Calculated properties

| Crystal | Symmetry | System | Functional | Flat-lens zone efficiency η under 2000 nm illumination [%] |
|---|---|---|---|---|
| Ba2VO4 | P21/c | gap: own, wavelength: 2000, pitch: 900, height: 1000 | Meep, on r2SCAN+U | 30 |